Calculated properties

With r2SCAN+rVV10, we obtain for a film of TiSi (210) (Pnma) on CaO (100) (Fm-3m) a minimum interfacial distance of 2.08 angstrom and an interfacial dipole of 3.01 eV.
With r2SCAN+rVV10, we obtain for a film of Rh (111) (Fm-3m) on MoSi2 (110) (I4/mmm), lattice match 2 a work of separation of 5.09 J m⁻², a minimum interfacial distance of 2.52 angstrom and a ΔΦ (Rh relative to MoSi2) of 1.12 eV.
With r2SCAN+rVV10, we obtain for a film of AgInTe2 (110) (I-42d) on CdTe (110) (F-43m) a work of separation of 0.735 J m⁻², a minimum interfacial distance of 2.76 angstrom and an interfacial dipole of 0.0925 eV.
With r2SCAN+rVV10 with HSE06 band edges, we obtain for Pnma Cr3C(001) on Fm-3m CaO(100) (remark: this method failed a lab check: a barrier's change between two metals on one substrate) a barrier height ΦBn of 1.26 eV and a barrier height ΦBp of 4.05 eV.